DFT results

| crystal | system | functional | remark | Arrhenius activation energy Ea with the adsorbed state as initial state, T = 400 °C [eV] | common logarithm of the forward reaction rate coefficient (per second, from the adsorbed state) at 400 °C | base-10 logarithm of the reverse rate coefficient in s⁻¹ at 400 °C | log10 of the reactive sticking probability at 400 °C |
|---|---|---|---|---|---|---|---|
| amorphous SiO2 with 4.1×10¹⁴ OH/cm² | reaction O-H* + WCl5 → O-WCl4* + HCl at a full inhibitor layer of bis(dimethylamino)dimethylsilane (bound by SiMe2(NMe2)2 + H* → SiC4H12N* + C2H7N; 2.1 per nm²), less one molecule per cell,, lateral cell area 1.45 nm², under 10 Pa of gas | transition-state theory on HSE06-D3(BJ)//r²SCAN+rVV10 | not checked against measurements; one patch of a glass that a learned potential made; the reference layer relaxed to a lower form; the slab has a lower form; with estimated vibrations | 0.99 | 5.8 | 8.7 | -4.7 |